First-principles data

Q: What does r²SCAN molecular dynamics give for the recoil ejection of HfF5 from the surface of fluorine-modified monoclinic HfO2(-111) (formerly bare, O substituted by 2 F, 10.7 per nm²) (whole-group outward normal kick of HfF5 (shared ligands counted), surface bonds 2 Hf-F + 3 F-Hf, Hf depth 1.89 Å below the highest atom, 1.31 nm² cell at 0 K) (remark: not checked against measurements)?
A: The estimated asymptotic outward kinetic energy of HfF4 for an initial recoil energy of 9.723 eV is 1.74 eV, the estimated asymptotic outward kinetic energy of HfF4 for an initial recoil energy of 11.86 eV is 4.20 eV and the estimated asymptotic outward kinetic energy of HfF4 for an initial recoil energy of 19.76 eV is 11.86 eV.